crystal & space group & case & method & electronic density of states near the Fermi level (within about 0.4 eV) [states/eV per atom] \\
\hline
Hf2Pt2Se5Te3 & Pm & neutral Pt vacancy (next to 3 Se and 3 Te), 24-atom cell & PBEsol & 0.267 \\